Relaxed structures from a DFT study of one Ar atom in amorphous WO3

They can include metastable forms, forms that only their symmetry keeps from distorting, and reference structures, such as a clean host or a free molecule. Many lattices were held, and may come from another functional. Learned potentials proposed many of the starting structures, and made any amorphous part.

A cell of the film with one added Ar (1 Ar, 81 O and 27 W atoms), relaxed in r2SCAN+rVV10:
109
Lattice="12.829 -0.6131 0.3698 -0.6221 13.4066 -0.1375 0.381 -0.1346 13.0715" pbc="T T T"
O 5 0.084 0.178
O 6.446 2.175 0.223
O 1.445 8.744 0.41
O 5.075 10.713 0.45
O 9.021 1.383 0.58
W 10.41 0.1 0.719
Ar 11.898 4.704 0.685
W 8.022 2.985 0.8
O 8.842 7.312 0.789
O -0.138 10.895 1.02
O 2.177 6.142 1.095
W 10.175 8.335 1.089
O 6.205 7.433 1.35
O 10.999 12.227 1.327
O 3.881 8.485 1.441
O 6.994 4.532 1.534
O 2.849 11.725 1.496
W 5.688 1.192 1.795
W 2.277 7.681 1.814
O 8.381 12.416 1.787
O 9.758 9.832 2.021
O 7.089 10.015 2.138
O 9.335 3.423 2.253
W 5.543 9.055 2.3
O 10.767 1.01 2.516
O 4.282 2.077 2.529
W 6.508 6.001 2.478
O 10.985 7.479 2.462
O 4.997 13.059 2.495
O 7.103 1.882 2.597
O 0.738 8.209 2.771
W 11.568 11.207 2.813
O 4.552 10.431 3.061
W 8.244 11.239 3.12
O -0.132 12.861 3.161
O 4.989 5.537 3.352
W 3.263 11.764 3.364
W 10.285 2.445 3.469
O 2.947 7.154 3.504
O 3.125 0.118 3.619
O 7.801 6.297 3.551
O 5.725 8.201 3.769
O 11.836 9.585 3.783
O 10.018 11.657 3.763
O 1.972 10.802 3.906
O 11.771 3.273 4.157
W 12.066 7.777 4.215
O 7.204 12.056 4.189
W 3.355 1.828 4.322
O 3.666 3.649 4.447
O 12.027 5.88 4.429
O 1.494 5.141 4.502
W 3.236 5.538 4.45
O 8.287 9.653 4.472
O 9.265 1.967 4.74
O 1.643 1.934 4.87
O 4.213 12.244 4.96
O 10.297 7.703 5.143
O 0.039 8.626 5.398
W 12.246 4.487 5.65
O 11.857 0.471 5.659
O 4.3 1.286 5.686
W 8.841 8.579 5.778
O 3.844 9.248 5.929
O 3.621 6.043 6.02
O 0.173 3.58 6.22
O 7.608 7.499 6.234
O 11.522 10.708 6.178
W 0.249 1.724 6.279
O 10.7 4.473 6.358
O 0.148 6.342 6.564
O 2.125 11.35 6.674
W 4.39 12.961 6.669
O 1.26 0.38 7.008
O 6.489 0.337 7.068
O 9.321 9.545 7.27
W 3.193 10.034 7.287
W 0.147 7.912 7.544
O 4.657 11.336 7.496
O 1.728 8.761 7.603
W 11.042 10.379 7.771
O 3.725 0.139 8.016
O 11.623 8.556 8.007
O 10.016 12.059 7.997
O -0.254 11.684 8.211
O 12.1 1.23 8.333
W 1.434 12.671 8.381
O 3.854 9.296 8.978
O 0.011 7.235 9.099
W 11.029 0.037 9.253
O 2.27 11.311 9.259
O 1.633 0.332 9.773
O 9.595 0.768 9.813
O 10.306 10.201 9.874
O 11.2 12.615 10.466
W 3.239 9.852 10.632
O 1.443 9.263 10.873
O 4.424 11.291 11.094
W 10.701 10.789 11.495
O 3.986 8.649 11.578
O 12.442 10.525 11.876
O 2.418 10.956 12.306
O 9.628 12.113 12.339
O 8.968 3.718 12.53
O 10.097 9.44 12.48
W 0.777 9.822 12.602
O 11.966 0.824 12.902
O 12.131 8.08 13.002
W 4.212 11.64 12.959

A cell of the film with one added Ar (1 Ar, 81 O and 27 W atoms), relaxed in r2SCAN+rVV10:
109
Lattice="12.829 -0.6131 0.3698 -0.6221 13.4066 -0.1375 0.381 -0.1346 13.0715" pbc="T T T"
O 5.011 0.075 0.183
O 6.44 2.173 0.23
O 1.446 8.752 0.419
O 5.06 10.697 0.45
O 9.019 1.379 0.568
W 10.402 0.09 0.718
W 8.021 2.98 0.792
O 8.845 7.305 0.781
O -0.147 10.891 1.027
O 2.118 6.137 1.1
W 10.177 8.328 1.089
O 10.987 12.215 1.328
O 6.211 7.416 1.353
O 3.881 8.448 1.433
O 7 4.521 1.548
O 2.841 11.725 1.494
W 5.7 1.177 1.802
W 2.263 7.672 1.819
O 8.368 12.404 1.78
O 9.749 9.821 2.024
O 7.076 10.002 2.132
O 9.358 3.425 2.228
W 5.532 9.038 2.297
O 10.75 0.996 2.52
O 4.302 2.07 2.545
W 6.509 5.991 2.488
O 10.987 7.469 2.462
O 4.997 13.043 2.5
O 7.125 1.856 2.594
O 0.737 8.224 2.782
W 11.556 11.201 2.817
O 4.532 10.41 3.053
W 8.232 11.227 3.113
O -0.145 12.858 3.165
O 4.988 5.526 3.361
W 3.254 11.755 3.361
W 10.283 2.445 3.462
O 2.939 7.138 3.503
O 3.126 0.112 3.622
O 7.801 6.295 3.561
O 5.717 8.187 3.767
O 11.819 9.581 3.79
O 10.003 11.651 3.762
O 1.957 10.801 3.904
O 11.771 3.266 4.152
W 12.058 7.773 4.219
O 7.189 12.041 4.181
W 3.365 1.818 4.33
O 12.03 5.876 4.427
O 3.673 3.64 4.462
O 1.494 5.124 4.5
W 3.235 5.527 4.456
O 8.277 9.642 4.469
O 9.252 1.992 4.733
O 1.653 1.925 4.88
O 4.208 12.224 4.958
O 10.288 7.693 5.147
O 0.03 8.621 5.404
W 12.247 4.48 5.647
O 11.861 0.463 5.665
O 4.312 1.271 5.691
W 8.835 8.577 5.781
O 3.826 9.223 5.933
O 3.61 6.038 6.027
O 0.17 3.573 6.219
O 11.531 10.713 6.181
W 0.255 1.717 6.282
O 7.602 7.503 6.253
O 10.7 4.467 6.353
O 0.15 6.335 6.56
O 2.122 11.332 6.676
W 4.396 12.936 6.667
O 1.266 0.372 7.014
O 6.499 0.306 7.062
O 9.32 9.553 7.264
W 3.186 10.016 7.292
W 0.136 7.904 7.544
O 4.657 11.31 7.492
O 1.718 8.748 7.62
W 11.045 10.379 7.771
O 3.734 0.119 8.015
O 11.616 8.554 8.004
O 10.022 12.06 8.003
O -0.251 11.678 8.216
O 12.111 1.225 8.339
W 1.438 12.662 8.383
O 3.852 9.28 8.985
O -0.018 7.223 9.094
W 11.038 0.036 9.26
O 2.271 11.297 9.258
O 1.647 0.322 9.777
O 9.606 0.771 9.82
O 10.316 10.195 9.876
O 11.207 12.611 10.472
W 3.231 9.845 10.633
O 1.437 9.257 10.876
Ar 7.172 9.395 10.867
O 4.417 11.288 11.094
W 10.703 10.785 11.497
O 3.977 8.646 11.587
O 12.444 10.526 11.881
O 2.41 10.958 12.306
O 9.621 12.106 12.335
O 8.946 3.713 12.515
O 10.105 9.436 12.484
W 0.776 9.824 12.607
O 11.965 0.809 12.906
O 12.133 8.076 13.006
W 4.207 11.635 12.958

A cell of the film with one added Ar (1 Ar, 81 O and 27 W atoms), relaxed in r2SCAN+rVV10:
109
Lattice="12.829 -0.6131 0.3698 -0.6221 13.4066 -0.1375 0.381 -0.1346 13.0715" pbc="T T T"
O 5.012 0.069 0.197
O 6.445 2.168 0.239
O 1.457 8.75 0.422
O 5.078 10.696 0.462
O 9.02 1.369 0.58
W 10.409 0.086 0.728
W 8.027 2.974 0.799
O 8.855 7.3 0.794
O -0.133 10.891 1.03
O 2.142 6.136 1.096
W 10.186 8.325 1.097
O 10.997 12.212 1.335
O 6.22 7.416 1.366
O 3.893 8.453 1.442
O 7.01 4.519 1.547
O 2.851 11.711 1.502
W 5.703 1.176 1.812
W 2.277 7.67 1.819
O 8.379 12.399 1.792
O 9.761 9.817 2.032
O 9.365 3.419 2.233
O 7.088 10 2.152
W 5.544 9.036 2.313
O 10.758 0.993 2.53
O 4.298 2.066 2.545
W 6.519 5.985 2.494
O 11.001 7.466 2.466
O 5.004 13.043 2.512
O 7.123 1.863 2.606
O 0.75 8.213 2.785
W 11.569 11.198 2.823
O 4.544 10.409 3.067
W 8.244 11.225 3.129
O -0.134 12.856 3.171
O 4.999 5.518 3.364
W 3.26 11.749 3.368
W 10.29 2.441 3.469
O 2.953 7.133 3.504
O 3.128 0.105 3.626
O 7.811 6.285 3.569
O 5.726 8.184 3.783
O 11.837 9.577 3.793
O 10.017 11.647 3.771
O 1.965 10.793 3.912
O 11.778 3.263 4.161
W 12.074 7.769 4.224
O 7.205 12.044 4.197
W 3.363 1.814 4.33
O 12.04 5.873 4.434
O 3.674 3.635 4.461
O 1.502 5.125 4.509
W 3.243 5.523 4.459
O 8.29 9.643 4.483
O 9.256 1.989 4.739
O 1.65 1.922 4.877
O 4.213 12.223 4.963
O 10.304 7.693 5.149
O 0.046 8.618 5.408
O 11.862 0.462 5.673
O 4.308 1.269 5.692
W 12.255 4.478 5.655
W 8.851 8.571 5.79
O 3.85 9.234 5.936
O 3.625 6.035 6.027
O 0.179 3.57 6.226
O 11.544 10.703 6.189
W 0.26 1.714 6.288
O 7.621 7.492 6.254
O 10.708 4.465 6.361
O 0.157 6.333 6.569
O 2.135 11.336 6.684
W 4.404 12.941 6.668
O 6.51 0.314 7.04
O 1.272 0.37 7.016
O 9.338 9.542 7.275
W 3.204 10.021 7.296
O 4.671 11.32 7.5
W 0.157 7.901 7.552
O 1.739 8.747 7.615
W 11.06 10.374 7.781
O 3.742 0.126 8.017
O 11.637 8.55 8.018
O 10.034 12.054 8.006
O -0.238 11.677 8.224
O 12.118 1.223 8.346
W 1.452 12.666 8.389
O 3.865 9.285 8.988
O 0.017 7.221 9.105
W 11.047 0.03 9.264
O 2.285 11.304 9.269
O 1.654 0.328 9.78
O 9.612 0.763 9.821
O 10.318 10.194 9.883
Ar 6.25 0.901 10.251
O 11.214 12.609 10.479
W 3.247 9.844 10.64
O 1.45 9.258 10.881
O 4.438 11.279 11.105
W 10.71 10.783 11.504
O 3.991 8.64 11.588
O 12.451 10.522 11.886
O 2.425 10.955 12.31
O 9.629 12.103 12.343
O 8.953 3.698 12.516
O 10.109 9.433 12.489
W 0.785 9.821 12.61
O 11.969 0.811 12.917
O 12.143 8.076 13.01
W 4.221 11.628 12.968

A cell of the film with one added Ar (1 Ar, 81 O and 27 W atoms), relaxed in r2SCAN+rVV10:
109
Lattice="12.829 -0.6131 0.3698 -0.6221 13.4066 -0.1375 0.381 -0.1346 13.0715" pbc="T T T"
O 4.986 0.115 0.19
O 6.442 2.192 0.235
O 1.441 8.767 0.427
O 5.059 10.745 0.45
O 9.015 1.395 0.584
W 10.4 0.107 0.73
W 8.023 2.998 0.803
O 8.833 7.324 0.801
O -0.148 10.91 1.039
O 2.144 6.159 1.105
W 10.165 8.348 1.103
O 10.985 12.233 1.339
O 6.201 7.441 1.382
O 3.878 8.489 1.45
O 2.831 11.753 1.504
O 7 4.54 1.552
W 5.688 1.212 1.809
W 2.265 7.695 1.825
O 8.367 12.428 1.798
O 9.743 9.843 2.035
O 9.357 3.442 2.24
O 7.071 10.028 2.15
W 5.528 9.065 2.324
O 10.755 1.018 2.53
O 4.287 2.102 2.549
W 6.507 6.005 2.499
O 10.976 7.49 2.475
O 4.991 13.076 2.504
O 7.109 1.894 2.605
O 0.728 8.223 2.786
W 11.554 11.22 2.83
O 4.531 10.448 3.063
W 8.228 11.252 3.131
O -0.149 12.879 3.178
O 4.986 5.548 3.372
W 3.247 11.783 3.369
W 10.282 2.462 3.474
O 2.941 7.166 3.512
O 3.114 0.14 3.625
O 7.793 6.31 3.579
O 5.708 8.227 3.801
O 11.823 9.599 3.797
O 10.001 11.671 3.776
O 1.954 10.824 3.913
O 11.766 3.287 4.171
W 12.056 7.79 4.229
O 7.188 12.069 4.199
W 3.348 1.847 4.332
O 12.011 5.895 4.447
O 3.659 3.668 4.468
O 1.486 5.161 4.52
W 3.227 5.556 4.468
O 8.273 9.667 4.485
O 9.246 2.002 4.739
O 1.631 1.956 4.868
O 4.199 12.26 4.964
O 10.289 7.726 5.164
O 0.037 8.642 5.407
O 11.845 0.49 5.686
O 4.284 1.298 5.699
W 12.236 4.501 5.667
W 8.833 8.604 5.797
O 3.837 9.255 5.94
O 3.612 6.066 6.036
O 0.17 3.598 6.235
O 11.511 10.737 6.183
W 0.253 1.74 6.289
O 7.604 7.523 6.261
O 10.69 4.478 6.374
O 0.133 6.361 6.58
O 2.127 11.365 6.682
W 4.386 12.972 6.673
O 1.27 0.392 7.003
O 6.488 0.345 7.066
O 9.311 9.581 7.284
W 3.19 10.047 7.298
O 4.658 11.346 7.497
W 0.138 7.934 7.555
O 1.722 8.778 7.616
W 11.037 10.407 7.778
O 3.73 0.15 8.028
O 11.617 8.582 8.006
O 10.023 12.093 8.016
O -0.255 11.708 8.213
O 12.134 1.245 8.359
W 1.433 12.69 8.385
O 3.85 9.318 8.992
O -0.006 7.264 9.111
W 11.053 0.062 9.278
O 2.26 11.329 9.269
Ar 7.222 11.26 9.647
O 1.629 0.358 9.769
O 9.628 0.813 9.834
O 10.322 10.211 9.883
O 11.207 12.625 10.492
W 3.222 9.877 10.643
O 1.433 9.277 10.887
O 4.393 11.33 11.102
W 10.695 10.801 11.508
O 3.983 8.684 11.593
O 12.434 10.539 11.896
O 2.398 10.979 12.32
O 9.617 12.124 12.348
O 8.953 3.73 12.526
O 10.089 9.451 12.49
W 0.768 9.843 12.619
O 11.961 0.829 12.917
O 12.124 8.096 13.022
W 4.194 11.672 12.967
